r²SCAN+rVV10 gives the reaction O-H* + HfCl4 → O-HfCl3* + HCl at a full inhibitor layer of butylamine (bound by BuNH2 + OH* → C4H10N* + H2O; 4.2 per nm²), less one molecule per cell, on amorphous HfO2 surface bearing 6.7 OH groups per nm² (1.19 nm² cell) (remark: not checked against measurements; one patch of a glass that a learned potential made; the separated products may be too high) a reaction energy (from the separated reactants to the separated products) of -1.03 eV.

HSE06-D3(BJ)//r²SCAN+rVV10 with a ωB97M-V cluster correction predicts that the etch step (*Ge)SiF3 → *GeF + SiF2(g) (SiF2 leaving; once the site has reacted with 2 F2; Ge in place of two of the site's Si neighbours) on (2×1)-reconstructed Si(100) carrying one F on every dimer atom (1.18 nm² cell) (remark: r2SCAN+rVV10 missed its lab check on desorption; other bonds change too) has a reaction energy (to the separated products) of 3.18 eV.

ωB97M-V//r²SCAN+rVV10 gives the reaction C-H* + RuO4 → C-(RuO4·H)* on amorphous SiO2 with 4.1 Si-CH3 per nm² (1.45 nm² cell) (remark: not checked against measurements; may include the release of crowding strain; one patch of a glass that a learned potential made; the slab may have a lower form) a reaction energy (from the separated reactants to the adsorbed products, with the surface annealed) of -2.30 eV.

RPBE//rev-vdW-DF2 predicts that the surface reaction AlCl(ads) + H(ads) → Al(ads) + HCl(ads) on Mo(321) (remark: this method puts whole depositions too far uphill) has a reaction energy (each species adsorbed separately) of 2.27 eV.